Calculated properties

α-PbO2-type stannic oxide, Lu_Sn, 1 in 8 | r2SCAN+rVV10 | ΔE_sub -2.52 eV
NbW₆Mo (P4/mmm, tetragonal), Ta_Nb, 1 in 4 | r2SCAN | ΔE_sub -0.14 eV
Si₅C₇ (Pm, monoclinic), As_Si (site 5 of 5), 1 in 20 | r2SCAN | ΔE_sub 2.45 eV
Ba₂GaBi₅ (I4mm, tetragonal), Sb_Bi (12-fold site), 1 in 20 | HSE06 (remark: doubtful: it includes the strain energy of another functional's geometry) | ΔE_sub -0.44 eV
BS2 (P21/c), zinc on the boron site (site 2 of 2), 1 in 8 | r2SCAN+D3(BJ) | ΔE_sub 1.21 eV
indium orthovanadate-V, Sc_V, 1 in 4 | LDA (remark: doubtful: it includes the strain energy of another functional's geometry) | ΔE_sub 2.81 eV
Y₂Pd₅Cu₅ (Pmmm, orthorhombic), Pt_Pd (next to 4 Cu, 5 Pd and 3 Y), 1 in 10 | PBEsol | ΔE_sub -0.28 eV
Sc₃SnO (Pm-3m, cubic), C_O, 1 in 8 | r2SCAN | ΔE_sub 3.38 eV
VCrB₂ (Amm2, orthorhombic), Ti_V, 1 in 7 | rev-vdW-DF2 (remark: doubtful: it includes the strain energy of another functional's geometry) | ΔE_sub -0.24 eV
molybdenum hemicarbide (P-31m, trigonal), Si_C (site 1 of 2), 1 in 9 | PBEsol | ΔE_sub 2.83 eV
RuRhCoAl₃ (P3m1, trigonal), Si_Al (next to 6 Al, 3 Co, 2 Rh and 3 Ru), 1 in 18 | r2SCAN | ΔE_sub 0.08 eV
CoAu₃Al₆ (P3m1, trigonal), Cd_Au (next to 7 Al), 1 in 12 | r2SCAN | ΔE_sub 2.09 eV
Fe2Si (P-3m1), Be substituting for Si, 1 in 12 | r2SCAN (remark: doubtful: it includes the strain energy of another functional's geometry) | ΔE_sub 1.03 eV
Ba6PtAs2 (P-1), Co substituting for Pt, 1 in 4 | vdW-DF2 (remark: doubtful: it includes the strain energy of another functional's geometry) | ΔE_sub 3.22 eV
Ti₄Cu₂O (Fd-3m, cubic), Cd_Cu, 1 in 8 | HSE06 | ΔE_sub 1.24 eV
K₂Mo₃As₃ (P-6m2, hexagonal), Ge_As (site 1 of 2), 1 in 12 | r2SCAN | ΔE_sub 1.23 eV